{"formula": "strontium bismuth gallium oxide (Sr3BiGaO6)", "sg": "P21/c, #14", "xc": "r²SCAN", "energy separation ΔE to the next valence band [eV]": 0.00}
{"formula": "sodium phosphide (Na3P11)", "sg": "Pbcn, #60", "xc": "r2SCAN + SOC", "spin-orbit-induced spin splitting in the valence band [meV]": 0.00, "valence-band spin-splitting constant [eV Å]": 0.00, "conduction-band spin splitting [meV]": 0.00, "conduction-band spin-splitting coefficient α [eV Å]": 0.00}
{"formula": "K2Mn2US6", "sg": "C2/m", "xc": "r²SCAN", "Vzz(K) [×10²¹ V/m²]": -2.76, "quadrupole asymmetry parameter for potassium": 0.22, "magnitude of the K quadrupole coupling constant [MHz]": 4.03, "highest K NQR frequency [MHz]": 2.03, "Vzz(Mn) [×10²¹ V/m²]": 1.44, "quadrupole asymmetry parameter for manganese": 0.45}
{"formula": "SnSc4GeN", "sg": "Cmcm, #63", "xc": "r²SCAN", "dNN(Sc–N) [Å]": 2.15, "dNN(Sc–Ge) [Å]": 2.90, "dNN(Sc–Sn) [Å]": 2.90}